DFT results

According to revPBE, Pb$_{3}$SnS$_{2}$Se$_{2}$ (Pmmm, No. 47) (under uniaxial strain of -2% in the [100] direction) has a volume of 28.6 Å³/atom. According to rev-vdW-DF2, WSTe (P$\bar{6}$m2, No. 187) has a density of 8.889 g/cm³, a mean distance to the nearest neighbour of 2.584 Å, a lattice constant a of 3.339 Å, a lattice constant c of 13.29 Å and a mean distance from the W site to its 6 nearest neighbours of 2.584 Å.